Simulation summary

At the HSE06 + spin-orbit coupling level, InAs0.6875P0.3125/InAs0.0625P0.9375 on AlP0.3125Sb0.6875(001) shows an electron barrier from the first layer into the second of 0.295 eV, a hole barrier from the first layer into the second of 0.313 eV, a computed first layer's gap of 0.619 eV and a computed second layer's gap of 1.23 eV.

According to HSE06 + spin-orbit coupling, Al0.875In0.125As/Al0.25Ga0.75As0.8125Sb0.1875 grown on In0.6875Ga0.3125P(001) has an electron barrier from the first layer into the second of -0.0651 eV, a hole barrier from the first layer into the second of -0.545 eV, a computed first layer's gap of 1.91 eV and a computed second layer's gap of 1.30 eV.

At the HSE06 + spin-orbit coupling level, GaSb/In0.375Al0.4375Ga0.1875As0.4375Sb0.5625 grown on GaSb(001) shows an electron barrier from the first layer into the second of -0.0761 eV, a hole barrier from the first layer into the second of 0.390 eV, a computed first layer's gap of 0.589 eV and a computed second layer's gap of 0.903 eV.

According to HSE06 + spin-orbit coupling, Zn0.8125Mg0.1875O/Zn0.625Mg0.375O grown on GaN(0001) has an electron barrier from the first layer into the second of 0.286 eV, a computed first layer's gap of 2.84 eV and a computed second layer's gap of 3.33 eV.